Compound & Space group & System & Functional & Remark & Result \\
\hline
monoclinic HfO2 & P21/c & Si on Hf's site next to interstitial H, in its lowest form at each charge & DFT-HSE06 & not checked against measurements & ΔE^f (q = +1, E$_F$ = E$_v$, hydrostatic, ΔV/V$_0$ = -1.5%) 71 meV; ΔE^f (q = +1, E$_F$ = E$_v$, hydrostatic, ΔV/V$_0$ = +1.5%) -101 meV; formation energy at -2% (001) biaxial strain relative to the unstrained crystal, charge state +1, Fermi level at the valence band maximum -325 meV; formation energy at +2% (001) biaxial strain relative to the unstrained crystal, charge state +1, Fermi level at the valence band maximum -4 meV; formation energy change ΔE$_{form}$ at the VBM for defect charge +1 (uniaxial stress ∥ [100], -1% strain) -79 meV; formation energy change ΔE$_{form}$ at the VBM for defect charge +1 (uniaxial stress ∥ [100], +1% strain) 72 meV \\
β-carborundum & - & Rh$_{Si}$ center, in its lowest form at each charge & DFT-HSE06 & the spin is unsure; a charge isn't stable at this strain; not checked against measurements & ΔE^f (q = -1, E$_F$ = E$_v$, hydrostatic, ΔV/V$_0$ = -1.5%) 130 meV; formation energy relative to the unstrained crystal at -2% biaxial strain in the (001) plane, most stable orientation, defect charge -1, Fermi energy at the valence band edge 58 meV; formation energy relative to the unstrained crystal at +2% biaxial strain in the (001) plane, most stable orientation, defect charge -1, Fermi energy at the valence band edge -518 meV; formation energy at -1% strain under [110] uniaxial stress relative to the unstrained crystal, charge state -1, energetically most favourable orientation, Fermi level at the valence band maximum -39 meV; formation energy at +1% strain under [110] uniaxial stress relative to the unstrained crystal, charge state -1, energetically most favourable orientation, Fermi level at the valence band maximum -138 meV \\
Si (elemental silicon) & - & Li$_{i}$ center, in its lowest form at each charge & DFT-HSE06 & - & ΔE^f (q = +1, E$_F$ = E$_v$, hydrostatic, ΔV/V$_0$ = -1.5%) 58 meV; ΔE^f (q = +1, E$_F$ = E$_v$, hydrostatic, ΔV/V$_0$ = +1.5%) -56 meV; formation energy at -2% (001) biaxial strain relative to the unstrained crystal, charge state +1, Fermi level at the valence band maximum 196 meV; formation energy at +2% (001) biaxial strain relative to the unstrained crystal, charge state +1, Fermi level at the valence band maximum 79 meV; formation energy change ΔE$_{form}$ at the VBM for defect charge +1 (uniaxial stress ∥ [110], -1% strain) 96 meV; formation energy change ΔE$_{form}$ at the VBM for defect charge +1 (uniaxial stress ∥ [110], +1% strain) 18 meV \\
zinc-blende SiGe & F-43m, no. 216 & F$_{i}$–H$_{i}$ complex, an ordered alloy, in its lowest form at each charge & DFT-HSE06 & not checked against measurements & formation energy change ΔE$_{form}$ of the defect in charge state 0 for a -1.5% hydrostatic change in cell volume 141 meV; formation energy change ΔE$_{form}$ of the defect in charge state 0 for a +1.5% hydrostatic change in cell volume -136 meV; ΔE$_f$ at -2% biaxial strain in the (001) plane, lowest-energy defect orientation, q = 0 246 meV; ΔE$_f$ at +2% biaxial strain in the (001) plane, lowest-energy defect orientation, q = 0 -231 meV; formation enthalpy change of the defect in charge state 0 with uniaxial loading along [110] to -1% strain, preferred orientation 47 meV; formation enthalpy change of the defect in charge state 0 with uniaxial loading along [110] to +1% strain, preferred orientation -68 meV \\